Computed values

When (111) cleavage through a layer of substitutional Mg on Rh sites in Rh (Fm-3m) (Mg areal density 4.0 nm⁻², i.e. 1 per 4 in-plane primitive cells, uncharged cell, interlayer spacing 2.19 Å at the cut) is calculated with PBEsol on rescaled r²SCAN geometries (remark: the same calculation in r2SCAN missed its lab check; may be of another magnetic state), the change in the relaxed work of separation per Mg atom (its segregation energy from the crystal to the new surface, negative if it embrittles) is -0.54 eV and the relative change in the relaxed work of separation (from the pure crystal's) is -7.2 %.

We ran r²SCAN+rVV10 on Cl2 adsorbed on a free monolayer of MoS2, with one top S in 16 missing (coverage 0.72 per nm², intact) (remark: at best metastable, as a reacted form is lower in r2SCAN+rVV10) and found that its shortest nonbonded distance from adsorbate Cl to surface S is 2.80 Å and its largest change in Cl-Cl bond length on adsorption is 0.043 Å.

When a free-standing [100] nanowire (d = 0.98 nm) of P1 Ta1 (I41md) (modeled as a periodic Ta8P8 cell of 16 atoms) is calculated with RPBE on rescaled r²SCAN geometries, the density of states at the Fermi level is 0.411 states/(eV atom).

We ran harmonic transition-state theory on RPBE//rev-vdW-DF2 on cyclo[CH(O)CH2CH2CHCHCH]_ad + O_ad → cyclo[CH(O)CH2CHCHCHCH]_ad + OH_ad on the (110) surface of Mo and found that its log10 of the forward rate constant in s⁻¹ (200 °C, per site at unit coverages) is -2.4, its log10 of the forward rate constant in s⁻¹ (300 °C, per site at unit coverages) is 0.2, its log10 of the forward rate constant in s⁻¹ (400 °C, per site at unit coverages) is 2.1 and its log10 of the backward rate constant in s⁻¹ (300 °C, per site at unit coverages) is 6.3.

When an O atom (bonded to 2 In and 1 Zn; 2.71 Å from the defect) at an O vacancy holding one H (charge -1; as H on metal; the missing O was bonded to 1 In and 2 Ga; nearest metals Ga at 1.6 Å, In at 2.1 Å, Ga at 2.5 Å, Zn at 3.4 Å and In at 3.5 Å) in InGaZnO4 (amorphous, low density, 5.53 g/cm³) is calculated with DFT (r2SCAN) (remark: not checked against measurements; a learned potential made the glass; metals trap two of the electrons, and in HSE06 such forms are almost never as stable as charge +1; includes a lasting rearrangement of the glass; without the cell's charged background, about 0.2 eV higher per unit of positive charge; with the core hole its sign may differ), the initial-state O 1s binding-energy shift (relative to its element's mean in the defect-free film) is -0.26 eV and the initial-state O 1s binding-energy shift (relative to the same atom without the defect) is -0.20 eV.

When Zr-site Al (Al_Zr) in monoclinic ZrO2 (total magnetic moment 1 μB for q = 0 and 0 μB for q = -1) is calculated with HSE06 + one-dimensional multiphonon theory (remark: the same atoms are lower as another defect; the host also self-traps holes; from an extrapolated curve; near or past the s-wave limit, so it only shows fast capture; such values missed their lab check badly, and real capture can be far faster), the direct multiphonon capture cross-section at 300 K (hole capture at charge -1) is 5.4e-13 cm², the direct multiphonon capture cross-section at 150 K (hole capture at charge -1) is 1.1e-12 cm², the direct multiphonon capture cross-section at 450 K (hole capture at charge -1) is 3.4e-13 cm², the direct multiphonon capture coefficient at 300 K (hole capture at charge -1) is 3.4e-06 cm³/s and the activation energy of the capture cross-section near 300 K (hole capture at charge -1) is -0.03 eV.

When the gas-phase dissociative electron attachment e⁻ + SiMe2(OMe) → SiMe2⁻ + OCH3 is calculated with B2GP-PLYP-D3(BJ)//ωB97X-D3(BJ) (remark: not checked against measurements), the thermochemical threshold energy at 0 K is 3.41 eV.

We ran CCSD(T)//ωB97X-D3(BJ) on the gas-phase dissociative ionization e⁻ + dmamp → (CH3)2NCH2C(CH3)2 + O⁺ + 2 e⁻ (parent molecule: 1-dimethylamino-2-methyl-2-propoxyl radical) (remark: not checked against measurements) and found that its thermochemical threshold energy at 0 K is 17.36 eV.

We ran transition-state theory on HSE06-D3(BJ)//r²SCAN+rVV10 on MoO2Cl2 adsorbed on a full inhibitor layer of (dimethylamino)trimethylsilane (bound by SiMe3(NMe2) + H* → SiC3H9* + C2H7N; 2.7 per nm²), less one molecule per cell, on amorphous MoO3 with 4.1 OH per nm² (a model of molybdenum's native oxide) (1.46 nm² cell) (remark: not checked against measurements; one patch of a glass that a learned potential made; with estimated vibrations) and found that its Arrhenius activation energy of molecular desorption (400 °C) is 0.97 eV, its log10 of the rate constant of molecular desorption in s⁻¹ (250 °C) is 8.7, its log10 of the rate constant of molecular desorption in s⁻¹ (400 °C) is 10.8 and its log10 of the rate constant of molecular desorption in s⁻¹ (550 °C) is 12.1.

We ran transition-state theory on rev-vdW-DF2//r²SCAN+rVV10 (no better than guessing on published processes) on the initial uptake of Hf(NO3)4 with no inhibitor on NH2/NH-terminated a-Si3N4 (4.3 and 4.3 nm⁻², respectively) versus OH-terminated a-SiO2 (4.1 nm⁻²) (precursor partial pressure 10 Pa) (remark: this method missed its lab check on sticking probabilities; first steps on ideal surfaces, not a film's selectivity; one patch of a glass that a learned potential made; the limits are for a further step that takes 1 s or no time; the slab has a lower form; this approach missed its lab check on selectivity; uptake on Si3N4 may be too high) and found that its lower limit of log10 of the uptake rate on Si3N4 over that on SiO2 (150 °C) is 3.1 and its upper limit of log10 of the uptake rate on Si3N4 over that on SiO2 (150 °C) is 4.7.

When the splitting of a free CuCl(PH3) molecule into neutral Cu(PH3) and Cl fragments is calculated with CCSD(T)//ωB97X-D3(BJ) (remark: not checked against measurements), the bond dissociation energy at 0 K is 5.11 eV.

We ran r²SCAN on r²SCAN+rVV10 geometries on reacted AlMe3 (split into C2H6AlCl (with Cl from the slab, with no bond to the surface) and CH3 (on Si)) on Si(100)-(2×1) with the dangling bond of every dimer atom saturated by one Cl (areal coverage of 0.85 per square nanometer) (remark: other products may be lower) and found that its shift of the vacuum level by the adsorbate (relative to the adsorbate-free surface) is -0.14 eV.

When Nb6Zn7 (R-3m) (r2SCAN structure) is calculated with LAK + Boltzmann transport with a constant mean free path (remark: the same calculation in r2SCAN missed its lab check), the apparent carrier density from the size of the mean Hall coefficient at 295 K is 1.33 ×10²² cm⁻³ and the Hall mobility at 295 K per nm of mean free path is 1.46 cm²/(V s).

When the dissociation of adsorbed Hf(NH)Cl into adsorbed HfNCl and H on the Hf/N-terminated HfN(100) surface is calculated with RPBE//rev-vdW-DF2 (remark: this method puts whole depositions too far uphill; the program warned about an electronic state), the reaction energy (each species adsorbed separately) is 0.37 eV.

We ran B3LYP-D4/C-PCM with no outer waters on aqueous [In(C6H6O7)(H2O)4]⁺ (pentagonal bipyramidal, singlet, ligand bound by 1 alcohol OH and 2 carboxyl O, protonated at carboxyl O and coordinated alcohol O; ligand, in any protonation state: citrate) and found that its shortest bond length from In to the ligand's carboxyl O is 2.117 Å, its longest bond length from In to the ligand's carboxyl O is 2.200 Å, its bond length from In to the ligand's alcohol OH is 2.355 Å, its shortest bond length from In to water is 2.218 Å and its longest bond length from In to water is 2.299 Å.

When an isolated pair of neutral B and Cl atoms (lowest electronic state found, relative to the separate atoms) is calculated with scalar-relativistic Hartree-Fock (remark: not checked against measurements), the interaction energy (0.3 Å apart) is 927.8 eV, the interaction energy (0.35 Å apart) is 646.0 eV, the interaction energy (0.4 Å apart) is 461.8 eV, the interaction energy (0.45 Å apart) is 339.4 eV, the interaction energy (0.5 Å apart) is 256.6 eV and the interaction energy (0.6 Å apart) is 158.6 eV.

We ran r²SCAN+rVV10//rev-vdW-DF2 on the gas-to-solid reaction forming one TiSi2(s) from TiBr4(g) and 4 SiH2I2(g), with 2 SiI2(g), 4 HBr(g) and 4 HI(g) as by-products (remark: this method missed its lab check, putting depositions too far uphill) and found that its electronic reaction energy is 9.12 eV, its reaction free energy with each gas at 1 bar (200 °C) is 5.70 eV, its reaction free energy with each gas at 1 bar (300 °C) is 5.06 eV and its reaction free energy with each gas at 1 bar (400 °C) is 4.42 eV.

We ran hybrid DFT (HSE06) on O-site F paired with an interstitial H atom (F_O–H_i) in alpha-quartz SiO2 (charge +1, spin 1/2, about C1 symmetry, nucleus: O with 2 Si at 1.61 to 1.62 Å, 2.27 Å from the atom with the most spin) (remark: this charge is never the stable one) and found that its net p spin on the atom (in its PAW sphere) is 0.024 electrons.

We ran DFT (r2SCAN) on an extra In atom in amorphous SiOCN with 11% H (charge +1, mean over cells' lowest sites) (remark: this method missed its lab check; the glass is a bond-switching model) and found that its distance from In to its nearest atom is 2.46 Å.

When the gas-phase dissociation GaMe(NHtBu) → GaMe + NHtBu is calculated with r²SCAN-D4//ωB97X-D3(BJ) (remark: not checked against measurements), the bond dissociation energy at 0 K is 1.92 eV.

We ran r²SCAN+rVV10 on wurtzite AlN with Zn on 8.33% of the cation sites and Si on 8.33% of the cation sites ((0001) film at +1% biaxial strain, one quasi-random Al40Zn4Si4N48 cell) (remark: not checked against measurements) and found that its longitudinal sound speed along c at open circuit is 10.46 km/s.

We ran hybrid DFT (HSE06) on substitutional Ni (Ni_Ge) in diamond-cubic Ge (Fd-3m) (total magnetic moment 1 μB for q = -1 and 2 μB for q = -2) (remark: the spin is unsure; from an extrapolated curve; such barriers missed their lab check, and real ones can be far lower) and found that its classical capture barrier from the configuration-coordinate curves (hole capture at charge -2) is 0.45 eV.

When an In atom (bonded to 6 O; 2.78 Å from the defect) at interstitial H (charge -1; as a hydroxyl; nearest metals In at 2.6 Å, In at 2.8 Å, Zn at 2.8 Å, In at 2.9 Å and Zn at 3.0 Å) in amorphous mixed oxide of indium, gallium and zinc in the atomic proportions 4:2:3 is calculated with HSE06 on r²SCAN geometries (remark: such values missed their lab check, which had only other elements; a learned potential made the glass; it may ionize in a larger cell; metals trap two of the electrons, and in HSE06 such forms are almost never as stable as charge +1), the quadrupole coupling C_Q of ¹¹⁵In is -186 MHz.

We ran r²SCAN + harmonic transition-state theory on a Si dangling orbital (•Si≡Ge2O) in the near-interface region of HfO2/SiO2 on (001)-oriented Si0.75Ge0.25 strained to the Si lattice (0.4 Å into the Si0.75Ge0.25 from interface 4, the lower (001) face of Si0.75Ge0.25 against SiO2, total charge +1, reaction: Si-H + H in a bond of the channel → bare Si + H2) (remark: one path at one site in one model; only H's modes are counted; no tunnelling; the same calculation in HSE06 missed its lab check) and found that its kinetic isotope effect on the forward rate, hydrogen over deuterium (at 125 °C) is 2.1, its kinetic isotope effect on the forward rate, hydrogen over deuterium (at 400 °C) is 1.7, its kinetic isotope effect on the reverse rate, hydrogen over deuterium (at 125 °C) is 2.7 and its kinetic isotope effect on the reverse rate, hydrogen over deuterium (at 400 °C) is 2.2.